Computed values

Co3Ni4ZnGa4 (P3m1); DFT-r2SCAN (remark: the magnetic order is undecided); net moment: 0.4 μB per atom
Zr3WRe5 (Cmcm), (021)-oriented surface; DFT-r2SCAN; surface energy: 3.1 J/m²
alpha-arsenic triselenide; r2SCAN+D4; bulk modulus: 19 GPa [measured: As2Se3 (amorphous): bulk modulus 14 GPa (adiabatic)]
Ba7Ga6C36 (P-62m); r2SCAN+rVV10; bulk modulus: 102 GPa
CsPa3O2N4 (P-3m1), (0001)-oriented surface; DFT-r2SCAN (remark: may be polar); surface energy: 0.9 J/m²
KMo3Se3 (P63/m), (10-10)-oriented surface; r2SCAN+rVV10; work function: 3.1 eV
ThGe (P63/mmc); DFT-r2SCAN; mean energy of a set of vacancies: 2.26 eV
Ca4VO5 (I4/m); r2SCAN+U; lead of parallel spins over the best other order: -26 meV per magnetic atom
LuPaO4 (Pmmn); DFT-r2SCAN; theoretical band gap: 3.1 eV
KBaPdTaO6 (R3m), (11-20)-oriented surface; r2SCAN+rVV10; surface energy: 1.4 J/m²
KFeSiO4 (Cc); r2SCAN+U; largest atomic moment: 3.81 μB; magnetisation: 0.00 T; lead of parallel spins over the best other order: -8 meV per magnetic atom
La2CoSi (R3m); r2SCAN+rVV10; largest atomic moment: 0.82 μB; magnetisation: 0.00 T; size of the spin polarisation at Fermi level: 0.00 %; lead of parallel spins over the best other order: -9 meV per magnetic atom
Li2LuSiN3 (C2/m); DFT-r2SCAN; net moment: 0.0 μB per atom
LiCd2GaO4 (Pc); DFT-r2SCAN; energy of formation: -1.7 eV per atom
AgScCl4 (Cmmm); DFT-r2SCAN; energy of formation: -1.8 eV per atom
K5Li5Tl2Ba5Zn6GeF36 (Cm), neutral vacancy on the zinc sublattice (V_Zn); DFT-r2SCAN; change of the net moment by a vacancy: 0.00 μB